Calculated properties

A Si atom (bonded to 3 O at 1.63 to 1.66 Å and 1 Si at 2.47 Å; 1.4 Å from the defect's centre; 5.7 Å into the amorphous SiO2 from the interface) at an O vacancy (charge 0; 4.9 Å into the amorphous SiO2 from the interface) in a stack of monoclinic HfO2(001) on amorphous SiO2 was studied in PBEsol ΔSCF on HSE06 geometries (remark: atoms' shifts narrowly missed their lab check; one small model of the interface; the frozen core made Si's shifts 12% too large in test molecules), where its Si 2p binding energy shift with respect to the same atom without the defect equals -0.58 eV, its Si 2p ΔBE, initial-state part (with defect minus without, same atom) equals -0.08 eV and its final-state relaxation contribution to the Si 2p BE shift vs. the same atom with no defect equals -0.50 eV. Within HSE06 ΔSCF, a Si atom (bonded to 1 H at 1.48 Å, 2 Si at 2.34 to 2.36 Å and 1 Ge at 2.39 Å; bonded to the added H; 1.5 Å into the Si0.75Ge0.25 from the Si0.75Ge0.25/SiO2 interface at the channel's upper face) at a Si vacancy with added 3 H (charge +1; 2.9 Å into the Si0.75Ge0.25 from the Si0.75Ge0.25/SiO2 interface at the channel's upper face) in a stack of HfO2/SiO2 on strained Si0.75Ge0.25(001) lattice-matched in plane to Si (remark: atoms' shifts narrowly missed their lab check; one small model of the interface; the alloy is an ordered stand-in; the frozen core made Si's shifts 12% too large in test molecules) is found to have a Si 2p binding energy shift referenced to the average in the interior of defect-free Si0.75Ge0.25 of 0.02 eV. Within PBEsol ΔSCF on HSE06 geometries, a Si atom (bonded to 1 H at 1.79 Å and 3 C at 1.83 to 1.86 Å; bonded to the added H; 3.9 Å into the 4H-SiC from the interface) at interstitial H (charge +1; 3.3 Å into the 4H-SiC from the interface) in a stack of SiO2/4H-SiC(11-20) structure after nitridation (remark: atoms' shifts narrowly missed their lab check; one small model of the interface; the frozen core made Si's shifts 12% too large in test molecules) is found to have a Si 2p binding energy shift with respect to the same atom without the defect of 1.02 eV, a Si 2p ΔBE, initial-state part (with defect minus without, same atom) of 1.09 eV and a final-state relaxation contribution to the Si 2p BE shift vs. the same atom with no defect of -0.07 eV. The (Hf(Si) + O(N)) complex in β-trisilicon tetranitride (charge -3, on the N site with 3 Si at 1.73 to 1.74 Å, atom: Si with 1 O at 1.65 Å and 3 N at 1.75 Å, 1.6 Å from the defect) was studied in HSE06 ΔSCF on r²SCAN geometries (remark: such values missed their lab check; the frozen core may make Si's shifts 10 to 20% too large), where its Si 2p BE shift vs. pristine crystal equals -1.72 eV. A Si atom (bonded to 1 H at 1.53 Å and 3 O at 1.58 to 1.60 Å; bonded to the added H; 3.4 Å into the amorphous SiO2 from the interface) at an O vacancy with added 2 H (charge +2; 1.1 Å into the amorphous SiO2 from the interface) in a stack of amorphous SiO2 on amorphous InGaZnO4 (model 2) was studied in HSE06 ΔSCF (remark: atoms' shifts narrowly missed their lab check; one small model of the interface; the frozen core made Si's shifts 12% too large in test molecules), where its core-level shift (CLS) of Si 2p from its mean binding energy inside the pristine (defect-free) amorphous SiO2 equals 0.61 eV. Within r²SCAN ΔSCF on HSE06 geometries, a Si atom (bonded to 1 F at 1.58 Å, 2 O at 1.64 to 1.66 Å and 1 N at 1.76 Å; bonded to the added F; 2.4 Å into the amorphous Si4O5N2 from the interface) at an O vacancy with added F (charge -1; 2.1 Å into the amorphous Si4O5N2 from the interface) in a stack of Si4O5N2/Si(001) (remark: atoms' shifts narrowly missed their lab check; one small model of the interface; the frozen core made Si's shifts 12% too large in test molecules) is found to have a Si 2p binding energy shift with respect to the same atom without the defect of -0.11 eV. Within r²SCAN ΔSCF on HSE06 geometries, a Si atom (bonded to 1 P at 2.29 Å and 3 Si at 2.33 to 2.36 Å; bonded to the added P; 2.5 Å into the Si from the interface) at a Si dangling bond (backed by two Si and one O) with P in place of the Si (charge 0; 1.1 Å into the Si from the interface) in a stack of SiO2/Si(001) (remark: atoms' shifts narrowly missed their lab check; one small model of the interface; the frozen core made Si's shifts 12% too large in test molecules) is found to have a silicon 2p core-electron binding energy relative to its average inside the Si with the defect absent of -0.02 eV. Au on Si's site next to Se on Si's site in diamond cubic Si [Fd-3m] (charge -1, atom: Si with 3 Si at 2.32 to 2.33 Å and 1 Au at 2.34 Å, 2.3 Å from the defect) was studied in HSE06 ΔSCF on r²SCAN geometries (remark: such values missed their lab check; one k-point can split like atoms by about 0.3 eV; the frozen core may make Si's shifts 10 to 20% too large), where its Si 2p BE shift vs. pristine crystal equals -1.11 eV. A Si atom (bonded to 3 N at 1.75 to 1.79 Å and 1 Si at 2.42 Å; 1.5 Å from the defect's centre; 0.5 Å into the amorphous Si3N4 from the interface) at an O vacancy (charge -1; spin moment 1 μB; 0.3 Å into the amorphous Si3N4 from the interface) in a stack of SiO2/Si3N4 was studied in PBEsol ΔSCF on HSE06 geometries (remark: atoms' shifts narrowly missed their lab check; one small model of the interface; the mean of any spin-split line; the carrier is trapped on other atoms nearby; the frozen core made Si's shifts 12% too large in test molecules), where its core-level shift (CLS) of Si 2p from its mean binding energy inside the pristine (defect-free) amorphous Si3N4 equals -0.51 eV. A Si atom (bonded to 1 H at 1.50 Å and 3 N at 1.67 to 1.74 Å; bonded to the added H; 1.8 Å into the amorphous Si3N4 from the interface) at an N vacancy with added H (charge 0; 0.3 Å into the amorphous Si3N4 from the interface) in a stack of Si3N4/Si(001) was studied in PBEsol ΔSCF on HSE06 geometries (remark: atoms' shifts narrowly missed their lab check; one small model of the interface; atoms move off their sites; the frozen core made Si's shifts 12% too large in test molecules; includes this model's interface dipole), where its silicon 2p core-electron binding energy relative to its average inside the Si with the defect absent equals 1.85 eV, its Si 2p ΔBE (initial-state part, ref. mean BE inside the Si without the defect) equals 0.74 eV and its final-state shift ΔEFS(Si 2p) from the mean line inside defect-free Si equals 1.11 eV. Within r²SCAN ΔSCF on HSE06 geometries, a Si atom (bonded to 3 O at 1.61 to 1.70 Å and 1 Si at 2.38 Å; 1.1 Å from the defect's centre; 1.2 Å into the amorphous SiO2 from the SiO2/HfO2 interface nearest the channel's upper face) at an O vacancy (charge 0; 1.6 Å into the amorphous SiO2 from the SiO2/HfO2 interface nearest the channel's upper face) in a stack of HfO2/SiO2/Si(001) (remark: atoms' shifts narrowly missed their lab check; one small model of the interface; a final state kept from drawing electrons into an empty level; the frozen core made Si's shifts 12% too large in test molecules; includes this model's interface dipole) is found to have a silicon 2p core-electron binding energy relative to its average inside the Si with the defect absent of 3.31 eV. Within HSE06 ΔSCF on r²SCAN geometries, the Co(Si) defect in 4H-carborundum (4H polytype, charge +1, on the Si site with 4 C at 1.89 to 1.90 Å, atom: Si with 4 C at 1.87 to 1.91 Å, 3.1 Å from the defect) (remark: such values missed their lab check; the frozen core may make Si's shifts 10 to 20% too large) is found to have a Si 2p BE shift referenced to the same crystallographic site in the pristine host of 0.40 eV and a Si 2p XPS chemical shift vs. the mean of all silicon sites in the defect-free crystal of 0.42 eV.